{"compound": "HfSnS3", "space_group": "Pnma", "system": "Sn vacancy", "method": "r²SCAN+rVV10 with HSE06 band edges", "remark": "further charges may be stable", "(2+/0) charge transition level above the VBM [eV]": 0.08, "(2+/0) charge transition level below the CBM [eV]": 1.59, "(0/2-) charge transition level above the VBM [eV]": 0.44, "(0/2-) charge transition level below the CBM [eV]": 1.23}
{"compound": "aluminum arsenide (AlAs)", "system": "As_i center", "method": "r²SCAN with HSE06 band edges", "remark": "further charges may be stable", "number of unpaired electrons in the +3 charge state": 0.00, "number of unpaired electrons in the +1 charge state": 0.00, "number of unpaired electrons in the 0 charge state": 1, "number of unpaired electrons in the -1 charge state": 0.00}